With DFT (LDA), we obtain for ordered GaAs₀.₂₅P₀.₇₅ (P-43m, cubic) a volume of 21 Å³/atom.
Calculations on InGaNAs (Pmm2) with MACE-MPA-0 (machine-learned potential) (remark: doubtful: it relaxed to a cell whose proportions differ from the given one's by over 8%) yield a bulk modulus K of 75 GPa.
With DFT-PBEsol, we obtain for TiSi3C4 (P-4m2) (+2% biaxial strain in the (001) plane) a strain perpendicular to the (001) plane of -1.667 %.
With DFT-PBEsol, we obtain for metallic silver (Ag) a bulk modulus K of 118 GPa. In experiments on it, the bulk modulus is 100 GPa (fcc).
With BLYP, we obtain for AlB₂N₂P (P3m1, trigonal) (remark: without LO-TO splitting) a highest phonon wavenumber at q = 0 (without LO–TO splitting) of 1008 cm^-1.
With r²SCAN+D4, we obtain for silver bismuth sulphide (AgBiS₂) (R-3m, rhombohedral) (keeping the KBiS₂ lattice) a computed band gap of 1.2 eV. Experimentally, unstrained AgBiS2 (phase not stated) has a band gap of 0.9 eV (reflectivity).
With DFT-PBEsol, we obtain for Li8SeS3 (Pm-3m) an average electron effective mass of 0.39 m₀.
Calculations on ScAg2 (I4/mmm) (on the lattice of ScCu2) with DFT-PBEsol yield a density of states within about 0.2 eV of the Fermi energy of 0.321 states/eV per atom, a mean Fermi velocity ⟨vF⟩ of 5.668 10⁵ m/s, a Drude plasma energy ħω_p averaged over directions of 4.756 eV, an intraband plasma frequency ωp (E ∥ ab) of 5.098 eV, an intraband plasma energy for polarisation parallel to the c axis of 3.985 eV and a ⟨ρλ⟩ (orientational average) of 14.39 10⁻¹⁶ Ω m².
Calculations on WAlN2 (P3m1) with PET-OMAD-S (machine-learned potential) yield a C44 of 73.91 GPa, a VRH Poisson's ratio of 0.335, a polycrystalline longitudinal sound velocity of 6.471 km s⁻¹, a polycrystalline transverse sound velocity of 3.224 km s⁻¹ and a Debye temperature (elastic) of 483.9 K.
With PET-OMAD-S (machine-learned potential), we obtain for B1 lead sulphide (under 3 GPa pressure) a polycrystalline shear modulus in the Voigt-Reuss-Hill approximation of 27.17 GPa, a Young's modulus (Voigt–Reuss–Hill average) of 71.66 GPa, a C11 of 171.0 GPa, a C12 of 13.28 GPa, a C44 of 10.71 GPa and a VRH Poisson's ratio of 0.319. As measured, PbS (Fm-3m) at ambient pressure has a Poisson's ratio of 0.27 (polycrystal, PECS sintered). As measured, PbS (cubic, Fm-3m) at ambient pressure has a C12 of 29.8 GPa. As measured, PbS (galena, Fm-3m) at ambient pressure has a shear modulus of 32.6 GPa, a Young's modulus of 83.3 GPa and a C44 of 24.8 GPa (single crystal, 298 K). As measured, PbS (rock salt, Fm-3m) at ambient pressure has a C11 of 127 GPa (300 K).
With MACE-MPA-0 (machine-learned potential), we obtain for dipalladium silicide (Pd₂Si) (Fm-3m, cubic) (remark: without LO-TO splitting) a highest phonon wavenumber at q = 0 (without LO–TO splitting) of 293 cm^-1.
With DFT-PBE, we obtain for rutile-type tungsten(IV) oxide a density of states within about 0.4 eV of the Fermi energy of 0.283 states/eV per atom.
Calculations on ordered CdS₀.₅Se₀.₅ (P-6m2, hexagonal) with DFT-PBEsol (remark: doubtful: the gap is so narrow that the bands may be crossed or inverted) yield a computed band gap of 0.1 eV.
With r²SCAN+SOC, we obtain for HfZrTiN₃ (I4mm, tetragonal) (remark: doubtful: it includes the strain energy of another functional's geometry) an E_f of -1.9 eV atom⁻¹.
Calculations on YScGa2N4 (P4mm) with DFT-PBEsol yield a volume of 11 Å³/atom.
With DFT (LDA), we obtain for cadmium(II) telluride (CdTe) a bulk modulus K of 46 GPa. As measured, it has a bulk modulus of 42.4 GPa (zincblende).